First-principles data

NiAs-type titanium arsenide, +1.6% biaxial strain parallel to (0001), zero out-of-plane strain by DFT (PBEsol) → average distance from each atom to its closest neighbor 2.606 Å, shortest center-to-vertex distance in the As coordination polyhedron 2.606 Å, maximum first-shell As–neighbour separation r_max 2.606 Å
cubic ordered Sc₀.₂₅Al₀.₇₅N in Pm3̄m, +3% strain along [110], no Poisson relaxation by DFT (PBEsol) → average distance from each atom to its closest neighbor 2.094 Å, shortest center-to-vertex distance in the Al coordination polyhedron 2.094 Å, maximum first-shell Al–neighbour separation r_max 2.126 Å
tin disulfide, atomically thin sheet, uniaxial strain of +1% parallel to the shortest primitive vector by DFT (PBEsol) → average distance from each atom to its closest neighbor 2.562 Å, z_max − z_min of the atomic positions 2.939 Å, shortest center-to-vertex distance in the Sn coordination polyhedron 2.562 Å, maximum first-shell Sn–neighbour separation r_max 2.576 Å, lateral strain ε_lat (in-plane) -0.242 %
epsilon-SnCu₃ in Pmmn, +1.5% biaxial strain parallel to (001), zero out-of-plane strain by DFT (LDA) → average distance from each atom to its closest neighbor 2.583 Å, shortest center-to-vertex distance in the Cu coordination polyhedron 2.545 Å, maximum first-shell Cu–neighbour separation r_max 2.947 Å
monoclinic ordered H₂Mg₀.₅Zn₀.₅O₂ in C2/m, +1.5% strain along [010], no Poisson relaxation by PBE+D3(BJ) → average distance from each atom to its closest neighbor 1.199 Å, shortest center-to-vertex distance in the Zn coordination polyhedron 2.135 Å, maximum first-shell Zn–neighbour separation r_max 2.150 Å
TiSiC2 in P63mc, on the lattice of HfSiC2 by DFT (PBEsol) → average distance from each atom to its closest neighbor 1.982 Å, Ti-site bond length averaged over the 4 nearest neighbours 2.078 Å
Hg2SbCl in R3m, on the lattice of Hg2BiCl by DFT (PBE) → average distance from each atom to its closest neighbor 2.858 Å, Sb-site bond length averaged over the 4 nearest neighbours 2.840 Å
tetragonal ordered BaZr₀.₅Ti₀.₅O₃ in I4/mmm, with the lattice vectors of Sr₂ZrTiO₆ by DFT (PBEsol) → average distance from each atom to its closest neighbor 2.122 Å, Ba-site bond length averaged over the 12 nearest neighbours 2.826 Å
trigonal ordered Ge₀.₆₂₅Si₀.₃₇₅ in P3m1, +2.4% biaxial strain parallel to (0001), zero out-of-plane strain by DFT (r2SCAN) → average distance from each atom to its closest neighbor 2.430 Å, shortest center-to-vertex distance in the Si coordination polyhedron 2.366 Å, maximum first-shell Si–neighbour separation r_max 2.452 Å
trigonal NiCoFe in P3m1, shear strain of +1.2% between the [0001] and [11̄00] directions by DFT (PBE) → average distance from each atom to its closest neighbor 2.498 Å, shortest center-to-vertex distance in the Ni coordination polyhedron 2.498 Å, maximum first-shell Ni–neighbour separation r_max 2.523 Å
rhombohedral ordered Sn₀.₈Ge₀.₂Se₀.₂Te₀.₈ in R3m, with the lattice vectors of Pb₄GeSeTe₄ by DFT (PBEsol) → average distance from each atom to its closest neighbor 3.002 Å, Sn-site bond length averaged over the 6 nearest neighbours 3.178 Å
cubic zirconium dihydride in Fm3̄m, with the lattice vectors of TiH₂ by DFT (PBE) → average distance from each atom to its closest neighbor 1.914 Å, Zr-site bond length averaged over the 8 nearest neighbours 1.914 Å
FePtNi6 in P4/mmm, -4.5% biaxial strain in the (001) plane, other dimensions held by DFT (PBEsol) → average distance from each atom to its closest neighbor 2.393 Å, shortest center-to-vertex distance in the Ni coordination polyhedron 2.391 Å, maximum first-shell Ni–neighbour separation r_max 2.506 Å
trigonal ordered SnS₀.₅Se₁.₅ in P3m1, with the lattice vectors of W₂SSe₃ by PBE+D3(BJ) → average distance from each atom to its closest neighbor 2.695 Å, Sn-site bond length averaged over the 6 nearest neighbours 2.784 Å
tetragonal CoMnSr₂O₆ in P4/mmm, -1.5% biaxial strain parallel to (110), zero out-of-plane strain by DFT (PBE) → average distance from each atom to its closest neighbor 2.043 Å, shortest center-to-vertex distance in the O coordination polyhedron 1.889 Å, maximum first-shell O–neighbour separation r_max 1.940 Å
orthorhombic lead bromide in Pnma, with the lattice vectors of PbCl₂ by DFT (PBEsol) → average distance from each atom to its closest neighbor 2.959 Å, mean first-shell distance ⟨R⟩ for the Br site 3.009 Å
CaPbSn2O6 in P4mm, on the lattice of CaPbTi2O6 by DFT (PBEsol) → average distance from each atom to its closest neighbor 2.057 Å, Sn-site bond length averaged over the 5 nearest neighbours 1.948 Å
Pd2Ni2SiGe3 in Pm, +3% biaxial strain in the (001) plane, other dimensions held by DFT (PBEsol) → average distance from each atom to its closest neighbor 2.419 Å, shortest center-to-vertex distance in the Ge coordination polyhedron 2.427 Å, maximum first-shell Ge–neighbour separation r_max 2.962 Å
monoclinic nickel monoaluminide in C2/m, +2% biaxial strain parallel to (010), zero out-of-plane strain by DFT (r2SCAN) → average distance from each atom to its closest neighbor 2.472 Å, shortest center-to-vertex distance in the Ni coordination polyhedron 2.464 Å, maximum first-shell Ni–neighbour separation r_max 2.797 Å
rhombohedral ordered GaTe₀.₅S₀.₅ in R3̄m, +1% biaxial strain parallel to (101̄0), zero out-of-plane strain by DFT (r2SCAN) → average distance from each atom to its closest neighbor 2.741 Å, shortest center-to-vertex distance in the S coordination polyhedron 2.693 Å, maximum first-shell S–neighbour separation r_max 2.716 Å
ZrSnTe4, sheet, -0.8% biaxial strain in its plane by DFT (PBE) → average distance from each atom to its closest neighbor 2.921 Å, z_max − z_min of the atomic positions 3.607 Å, shortest center-to-vertex distance in the Te coordination polyhedron 2.911 Å, maximum first-shell Te–neighbour separation r_max 3.052 Å
tetragonal ReWO₆ in P4/mmm, with the lattice vectors of WMoO₆ by DFT (PBE) → average distance from each atom to its closest neighbor 1.906 Å, Re-site bond length averaged over the 6 nearest neighbours 1.906 Å
tetragonal K₅NBr₂ in P4/mmm, with the lattice vectors of K₅NI₂ by DFT (PBE) → average distance from each atom to its closest neighbor 3.241 Å, Br-site bond length averaged over the 9 nearest neighbours 3.865 Å
orthorhombic hafnium germanate in Pmmn, with the lattice vectors of HfZrO₄ by DFT (PBE) → average distance from each atom to its closest neighbor 2.013 Å, Ge-site bond length averaged over the 4 nearest neighbours 1.994 Å
Mn2SSe in P-6m2, +2% uniaxial strain along [1-100], other dimensions held by DFT (PBEsol) → average distance from each atom to its closest neighbor 2.498 Å, shortest center-to-vertex distance in the Se coordination polyhedron 2.582 Å, maximum first-shell Se–neighbour separation r_max 2.598 Å
tetragonal GeBiGaSe₄ in I4̄m2, with the lattice vectors of GeBiSbSe₄ by DFT (PBEsol) → average distance from each atom to its closest neighbor 2.652 Å, Ga-site bond length averaged over the 6 nearest neighbours 2.743 Å
rhombohedral GeSiCSn in R3m, +2% strain along [0001], no Poisson relaxation by DFT (PBEsol) → average distance from each atom to its closest neighbor 2.106 Å, shortest center-to-vertex distance in the Si coordination polyhedron 1.904 Å, maximum first-shell Si–neighbour separation r_max 1.904 Å
cubic In₂PtLi in Fm3̄m by DFT (PBEsol) → average distance from each atom to its closest neighbor 2.817 Å, length of lattice vector a 6.506 Å, In-site bond length averaged over the 8 nearest neighbours 2.817 Å
orthorhombic PtTiSi in Pnma, with the lattice vectors of TiNiSi by DFT (PBEsol) → average distance from each atom to its closest neighbor 2.344 Å, Pt-site bond length averaged over the 12 nearest neighbours 2.627 Å
triclinic MgP₂Cr₂O₁₀ in P1, with the lattice vectors of MgP₂Mo₂O₁₀ by DFT (PBE) → average distance from each atom to its closest neighbor 1.653 Å, Cr-site bond length averaged over the 6 nearest neighbours 1.995 Å
orthorhombic rubidium graphite in Fddd, with the lattice vectors of KC₈ by DFT (PBE) → average distance from each atom to its closest neighbor 1.615 Å, Rb-site bond length averaged over the 12 nearest neighbours 3.055 Å
monoclinic MoW₂NbSi₈ in P2/m, +1% biaxial strain parallel to (010), zero out-of-plane strain by DFT (LDA) → average distance from each atom to its closest neighbor 2.617 Å, shortest center-to-vertex distance in the Mo coordination polyhedron 2.618 Å, maximum first-shell Mo–neighbour separation r_max 2.653 Å